Simulation summary

crystal & symmetry & theory & result \\
\hline
BaAg$_2$SnS$_3$Se & No. 1 & PBEsol & computed electronic band gap 0.18 eV \\
Ca$_2$GeO$_4$ & No. 40 & PBEsol & compression modulus 86 GPa \\
CaSiPAs & No. 24 & r2SCAN & volumetric mass density 3.156 g/cm³; mean NN distance 2.431 Å; lattice parameter a 6.680 Å; unit cell dimension b 6.712 Å; c-axis length 8.171 Å; average distance from the Ca site to its 4 nearest neighbors 2.930 Å \\
YLuCo$_4$Ge$_4$ & No. 65 & PET-OMat-S (machine-learned potential) & formation enthalpy -0.59 eV per atom \\
Cu$_2$SnSb & No. 160 & MACE-MPA-0 (machine-learned potential) & average volume per atom 20.6 Å³ per atom \\
Hf$_2$Ta$_2$C$_3$N & No. 47 & BEEF-vdW & mean density of states in a window of roughly ±0.2 eV centred on E$_F$ 0.224 states/eV per atom \\
Au2ZnSnSTe3 & Cm & PBEsol & formation enthalpy -0.13 eV per atom \\
YPd$_6$Si & No. 123 & PBEsol & computed electronic band gap 0.00 eV \\